DFT results

We ran r²SCAN+rVV10 on a free-standing (100) film of 6 cation layers cut from body-centred tetragonal (P42/mnm) ZnO (indexed on a 5.5 × 5.5 × 3.3 Å cell, bare) (remark: not checked against measurements) and found that its surface stress along the cell's 3.25 Å edge (positive if tensile) is -1.05 N/m, its surface stress perpendicular to the cell's 3.25 Å edge (positive if tensile) is -1.26 N/m and its magnitude of the shear surface stress along the cell's 3.25 Å edge is 0.00 N/m.